| Compound | Symmetry | Case | Theory | Remark | Result |
|---|---|---|---|---|---|
| Y2Sc3 | I4/mmm | Hf substituting for Sc (next to 8 Sc and 4 Y), 1 in 15 | PBEsol | - | a-axis length 3.351 Å; c 23.35 Å; mean distance between the dopant and its 12 nearest neighbours 3.251 Å; relative change in volume per atom -0.636 % |
| LaBiTe | Pnma | (100) face, 16.0 Å thick film | MS1 | doubtful: it includes the strain energy of another functional's geometry | γ_surf 0.95 J/m2 |
| SrCu3Ge2 | C2/m | (100) face, 7.1 Å thick film | r2SCAN+D3(BJ)+SOC | doubtful | density of states within about 0.2 eV of the Fermi energy 0.450 states/eV per atom |
| Zr3RuFe2 | P4/mmm | (101) face, 9.0 Å thick film | PBEsol | doubtful | spin polarization P close to the Fermi level 6.34 % |
| Mg3HfTiMnN6 | C2 | - | LDA | - | maximum site-projected spin moment 2.604 μ_B |
| InAlNSb | P3m1 | V_N^× defect (next to 1 Al), supercell size: 32 atoms | r2SCAN | - | max. displacement of host atoms 0.552 Å |
| In7P2As4Sb | R3m | V_P^× defect (site 1 of 2), supercell size: 42 atoms | r2SCAN | - | mean outward displacement of first-shell atoms from the defect site -0.272 Å; max. displacement of host atoms 0.725 Å |
| Zr12Al5InN6 | P-62m | - | PBEsol | - | atomic volume 16.3 Å³ per atom |
| BaYAgS2Se | Cmcm | As_Se defect, 1 in every 6 substituted | PET-OMat-S (machine-learned potential) | - | energy of substitution 1.79 eV |
| Cr3N2 | R-3c | - | r2SCAN | - | density of states within about 0.2 eV of the Fermi energy 0.928 states/eV per atom |
| Sr3Al2SnO9 | P-3m1 | - | r2SCAN | doubtful: the average over energy may be far from the value at the Fermi level itself, and can even change the other way | density of states within about 0.4 eV of the Fermi energy 0.576 states/eV per atom |
| Sc2SiO5 | I41/amd | V_Si^× defect, 32 atoms per supercell, pure elements as reference | r2SCAN | - | ΔEf 16.04 eV |